crystal & space group & case & functional & remark & result \\
\hline
TiRhCoSn & F-43m & Ga substituting for Sn, 1 in 8 & DFT-r2SCAN & not the ground state & substitution energy -0.45 eV \\
Sn2ZnO3 & #59 & sheet, 2 layers & HISS & - & theoretical band gap 2.40 eV \\
Hf6N5 & #12 & - & OFR2 & - & density of states within about 0.4 eV of the Fermi level 0.345 states/eV per atom \\
In2HfSiO7 & #8 & point defect Pb_In, 1 in 6 & DFT-HSE06 & - & substitution energy 2.51 eV \\